compound	case	method	remark	doping reaction energy (reactant: rutile TiO<sub>2</sub>, by-product: monoclinic HfO<sub>2</sub>) [eV per Ti]
freestanding (111)-oriented Hf<sub>0.5</sub>Zr<sub>0.5</sub>O<sub>2</sub> thin film 6 cation layers thick, cut from the ferroelectric orthorhombic Pca2_1 phase	polar axis c, Hf and Zr in alternate planes, with 1 × (OH⁻ added on the positive face and H⁺ added on the negative face), doped with 1 Ti for Hf per 45 Å² cell, dopants in the outermost cation layer at the polarization's positive face	LDA on r2SCAN+rVV10 geometries	not checked against measurements	-0.005